GaPt4Sr2Ge3 in P-4m2; DFT (r2SCAN); interband ε2 (3 eV): 6.7; interband ε2 (5 eV): 5.7